{"formula": "Ti6Mn3TlIn2", "sg": "Cmmm", "xc": "r2SCAN", "lowest zone-center optical phonon frequency (negative if imaginary) [1/cm]": 78.83}
{"formula": "Mg2LaPtGa", "sg": "I4mm", "xc": "PET-MAD-S 1.6 (machine-learned potential)", "lowest zone-center optical phonon frequency (negative if imaginary) [1/cm]": 60.76}
{"formula": "CsRbCu2BrCl3", "sg": "Cm", "xc": "PBEsol", "lowest zone-center optical phonon frequency (negative if imaginary) [1/cm]": 28.58, "⟨ε_∞⟩": 3.680, "n_avg (long-wavelength limit, mean over directions)": 1.919}
{"formula": "AgGeP", "sg": "R3m", "case": "on the lattice of AuGeP", "xc": "r2SCAN", "lowest zone-center optical phonon frequency (negative if imaginary) [1/cm]": 62.69}
{"formula": "Au2SiSe3", "sg": "Cmc2_1", "case": "on the lattice of Au2SiS3", "xc": "r2SCAN+D3(BJ)", "lowest zone-center optical phonon frequency (negative if imaginary) [1/cm]": 36.21}
{"formula": "ZrAgGa", "sg": "P-6m2", "xc": "PET-OMAD-S (machine-learned potential)", "lowest zone-center optical phonon frequency (negative if imaginary) [1/cm]": 80.85}
{"formula": "HgIn4Sb4S", "sg": "R3m", "case": "+1% uniaxial strain along [1-100]", "xc": "PBEsol", "lowest zone-center optical phonon frequency (negative if imaginary) [1/cm]": 15.91}
{"formula": "WCu2", "sg": "I4/mmm", "xc": "r2SCAN", "lowest zone-center optical phonon frequency (negative if imaginary) [1/cm]": 140.2}
{"formula": "BiVO4", "sg": "C2/m", "case": "on the lattice of InVO4", "xc": "r2SCAN", "lowest zone-center optical phonon frequency (negative if imaginary) [1/cm]": -92.35}
{"formula": "ε-Cu3Sn", "sg": "Pmmn", "case": "-1.2% biaxial strain in the (010) plane", "xc": "MACE-MPA-0 (machine-learned potential)", "lowest zone-center optical phonon frequency (negative if imaginary) [1/cm]": 89.41}
{"formula": "RbAcTe2", "sg": "P6_3/mmc", "xc": "r2SCAN+D4", "lowest zone-center optical phonon frequency (negative if imaginary) [1/cm]": 23.46, "⟨ε_∞⟩": 5.067, "n_avg (long-wavelength limit, mean over directions)": 2.251, "signed birefringence (n_ε − n_ω)": -0.243}
{"formula": "Na2V2Br5Cl", "sg": "Amm2", "xc": "r2SCAN", "remark": "not the ground state", "lowest zone-center optical phonon frequency (negative if imaginary) [1/cm]": -63.26}